- gaseous Mo(EtCp)(CO)2(NO)⁻, doublet, anion of: dicarbonyl(ethylcyclopentadienyl)(nitrosyl)molybdenum: ωB97X-D3(BJ) shortest Mo–C bond length (central atom to ligand) 1.926 Å, longest Mo–C distance from the central atom to a ligand 2.417 Å, Mo-N internuclear distance 1.894 Å, bond angle ∠(C–Mo–C) 80 °, smallest C-Mo-EtCp angle 125 degrees, largest C-Mo-EtCp angle 127 degrees
- gaseous Mo(MeCp)(NO)⁺, doublet, cation of: (methylcyclopentadienyl)(nitrosyl)molybdenum: ωB97X-D3(BJ) shortest Mo–C bond length (central atom to ligand) 2.237 Å, longest Mo–C distance from the central atom to a ligand 2.324 Å, Mo-N internuclear distance 1.814 Å, MeCp-Mo-N angle 122 degrees
- gaseous MoCp2Me⁻, singlet, anion of: bis(cyclopentadienyl)(methyl)molybdenum: ωB97X-D3(BJ) shortest Mo–C bond length (central atom to ligand) 2.213 Å, longest Mo–C distance from the central atom to a ligand 2.317 Å, C–Mo–Cp bond angle 106 °, θ(Cp-Mo-Cp) 148 °
- gaseous Mo(CO)(CNMe), name: carbonyl(methyl isocyanide)molybdenum: ωB97X-D3(BJ) (remark: a ground state's spin is unsure) shortest Mo–C bond length (central atom to ligand) 1.875 Å, longest Mo–C distance from the central atom to a ligand 1.944 Å, bond angle ∠(C–Mo–C) 78 °
- gaseous Mo(C6H6)(CO)2, name: (benzene)dicarbonylmolybdenum: ωB97X-D3(BJ) shortest Mo–C bond length (central atom to ligand) 1.987 Å, longest Mo–C distance from the central atom to a ligand 2.298 Å, bond angle ∠(C–Mo–C) 89 °, C-Mo-C6H6 angle 125 degrees
- gaseous MoHCp(CO)3: PBE0-D3(BJ) shortest Mo-C distance from center to ligand 1.968 Å, length of the longest bond between the Mo center and a ligand C atom 2.378 Å, central Mo to ligand H bond distance 1.70 Å, intrinsic atomic orbital charge of the central Mo atom 0.47 e, Bader atomic charge at the Mo centre 1.33 e
- gaseous Mo(C4H6)(CO)2, name: (butadiene)dicarbonylmolybdenum: ωB97X-D3(BJ) shortest Mo–C bond length (central atom to ligand) 1.912 Å, longest Mo–C distance from the central atom to a ligand 2.265 Å, bond angle ∠(C–Mo–C) 83 °, smallest C-Mo-C4H6 angle 103 degrees, largest C-Mo-C4H6 angle 130 degrees
- gaseous Mo(CO)5(PH3): PBE0-D3(BJ) shortest Mo-C bond length (center to ligand) 2.004 Å, max. Mo-C bond length (central atom to ligand) 2.041 Å, distance from the central Mo to the ligand P atom 2.482 Å, intrinsic atomic orbital (IAO) charge of the central Mo atom 0.13 e, Bader partial charge on the Mo centre 1.23 e
- gaseous MoCp(CO)⁺, triplet, cation of: carbonyl(cyclopentadienyl)molybdenum: ωB97X-D3(BJ) shortest Mo–C bond length (central atom to ligand) 2.058 Å, longest Mo–C distance from the central atom to a ligand 2.320 Å, C–Mo–Cp bond angle 114 °
- gaseous MoCp(OH)2, name: (cyclopentadienyl)dihydroxomolybdenum: ωB97X-D3(BJ) (remark: a ground state's spin is unsure) shortest Mo–C bond length (central atom to ligand) 2.267 Å, longest Mo–C distance from the central atom to a ligand 2.314 Å, shortest Mo–O bond length (central atom to ligand) 1.890 Å, longest Mo–O distance from the central atom to a ligand 1.901 Å, narrowest Cp-Mo-O angle 121 °, maximum Cp–Mo–O angle 126 °
- gaseous Mo(EtCp)⁻, septet, anion of: (ethylcyclopentadienyl)molybdenum: ωB97X-D3(BJ) shortest Mo–C bond length (central atom to ligand) 2.565 Å, longest Mo–C distance from the central atom to a ligand 2.572 Å
- gaseous Mo(CO)3⁺, doublet, cation of: tricarbonylmolybdenum: ωB97X-D3(BJ) shortest Mo–C bond length (central atom to ligand) 1.966 Å, longest Mo–C distance from the central atom to a ligand 1.994 Å, minimum C-Mo-C angle 82 °, widest angle at molybdenum between two Mo–C bonds 94 °